- Hf3 S2 Se6 V1 in Cm, monoclinic, two-dimensional (2D) nanosheet, number of layers: 2: LDA magnetic moment 0.09 μB/atom
- Co8 Rh1 in I4/mmm, tetragonal: HSE06 magnetic moment 1.80 μB/atom
- BaSr2RuO5 in Imm2: GGA-PBEsol magnetic moment 0.05 μB/atom
- Cu2 Ru1 Y8, film with its surfaces parallel to the (110) planes, film thickness ~10 Å, plane indexed on the ordered lattice, Lu replacing the outermost Y atoms: GGA-PBEsol magnetic moment 0.04 μB/atom